DFT results

Compound; Symmetry; System; Functional; Result
rhombohedral Ba2BiTaO6; -; (10-10) plane strained biaxially by +2%; r2SCAN meta-GGA; "strain energy 4.606 meV atom⁻¹; average in-plane normal stress (+ tensile, − compressive) 3.292 GPa"
monoclinic Cd5ZnSeS3Te2; #8; (010) plane strained biaxially by -3%; r2SCAN meta-GGA; "strain energy 11.36 meV atom⁻¹; average in-plane normal stress (+ tensile, − compressive) -2.064 GPa"
orthorhombic BaSrAg4Ge2Si2; #38; under biaxial strain of +4.5% in the (001) plane, other dimensions fixed; SevenNet-l3i5 (machine-learned potential); "strain energy 28.95 meV atom⁻¹; average in-plane normal stress (+ tensile, − compressive) 4.111 GPa"
perovskite lanthanum scandate; -; (001) plane strained biaxially by -0.8%; r²SCAN+SOC; "strain energy 1.476 meV atom⁻¹; average in-plane normal stress (+ tensile, − compressive) -2.241 GPa"
β-silicon carbide; -; under biaxial strain of +4.5% in the (111) plane, other dimensions fixed; GFN1-xTB (tight binding); "strain energy 67.66 meV atom⁻¹; average in-plane normal stress (+ tensile, − compressive) 19.36 GPa"
monoclinic GaAl5P5As; #8; (001) plane strained biaxially by -1%; r²SCAN+D3(BJ); "strain energy 2.486 meV atom⁻¹; average in-plane normal stress (+ tensile, − compressive) -1.947 GPa"
Ge3SeTe2; P3m1; +2.4% biaxial strain in the (0001) plane; PET-OMat-S (machine-learned potential); "strain energy 6.474 meV atom⁻¹; average in-plane normal stress (+ tensile, − compressive) 1.679 GPa"
cubic Ba2GaNbO6; #225; (111) plane strained biaxially by -3%; r²SCAN+D3(BJ)-ATM; "strain energy 29.14 meV atom⁻¹; average in-plane normal stress (+ tensile, − compressive) -12.48 GPa"
monoclinic La3NOS2; #12; under +1.5% shear between [100] and [010]; SevenNet-l3i5+D3(BJ) (machine-learned potential); "strain energy 0.501 meV atom⁻¹; shear stress τ 0.493 GPa"
SnGeSi; C2/m; -2.4% biaxial strain in the (100) plane, other dimensions held; r2SCAN meta-GGA; "strain energy 15.94 meV atom⁻¹; average in-plane normal stress (+ tensile, − compressive) -4.394 GPa"
orthorhombic GaO (gallium monoxide); #44; +1% [010] uniaxial strain; MACE-MPA-0 (machine-learned potential); "strain energy 0.428 meV atom⁻¹; uniaxial normal stress (compression negative) 0.855 GPa"
rhombohedral Bi3AsSe6; #160; (0001) plane strained biaxially by -1%; rVV10; "strain energy 1.480 meV atom⁻¹; average in-plane normal stress (+ tensile, − compressive) -0.844 GPa"
BSi2As; I-42d; -0.5% biaxial strain in the (100) plane; r²SCAN+SOC; "strain energy 0.607 meV atom⁻¹; average in-plane normal stress (+ tensile, − compressive) -1.208 GPa"
monoclinic SO3 (sulphur trioxide); #14; (010) plane strained biaxially by +1%; rVV10; "strain energy 0.256 meV atom⁻¹; average in-plane normal stress (+ tensile, − compressive) 0.298 GPa"
tetragonal AgZn2GaSe4; #121; -1.2% [110] uniaxial strain; PET-OMat-S+D3(BJ) (machine-learned potential); "strain energy 0.681 meV atom⁻¹; uniaxial normal stress (compression negative) -0.755 GPa"
wurtzite ZnO; P63mc; -1.2% biaxial strain in the (10-10) plane; rigid-ion Morse (force field); "strain energy 1.607 meV atom⁻¹; average in-plane normal stress (+ tensile, − compressive) -1.832 GPa"